Crystal; Space group; Case; Method; Remark; Formation energy E_f [eV]
Rb2TlInO4; P2/m; neutral Rb vacancy (site 2 of 2), 32-atom cell, from the pure elements; r²SCAN; -; 3.13
Ti2NbZn; P4/mmm; neutral missing niobium atom, vs. pure elements, 32 atoms/cell; PET-OMat-S (machine-learned potential); -; 1.79
CdHg4Se3Te2; Cm; neutral tellurium-on-selenium antisite defect (site 2 of 3), vs. pure elements, 30 atoms/cell; MS0; doubtful: it includes the strain energy of another functional's geometry; -0.07
SrFe2PAs; I4mm; neutral missing strontium atom, vs. pure elements, 25 atoms/cell; PBEsol; -; 3.20
monostrontium ruthenate (SrRuO3); C222_1; neutral missing strontium atom (10-fold site), vs. pure elements, 40 atoms/cell; PBEsol; -; 5.58
Hf2Pt9Sb; P4/mmm; neutral missing platinum atom (site 2 of 4), vs. pure elements, 24 atoms/cell; r²SCAN; -; 2.02
NbW3Se6Te2; P3m1; neutral tungsten-on-tellurium antisite defect (site 2 of 2), vs. pure elements, 36 atoms/cell; rev-vdW-DF2; doubtful: it includes the strain energy of another functional's geometry; 3.64
thallium(I) astatide (TlAt); Fm-3m; neutral missing astatine atom, supercell of 32 atoms, under thallium-rich conditions; HSE06; doubtful: it includes the strain energy of another functional's geometry; 1.18
Ba2In5Al3; P-4m2; neutral Al vacancy (5-fold site), 30-atom cell, from the pure elements; r2SCAN+SOC; doubtful: it includes the strain energy of another functional's geometry; 0.94
La3N2S; P-3m1; neutral missing sulfur atom, vs. pure elements, 24 atoms/cell; SevenNet-0 (machine-learned potential); -; 4.24
MnGeCl4; C2/m; neutral H interstitial, 36-atom cell, from the pure elements; rVV10; -; 1.58
MgCdSSe; P3m1; neutral missing cadmium atom (site 1 of 3), vs. pure elements, 48 atoms/cell; PET-OMat-S (machine-learned potential); -; 2.86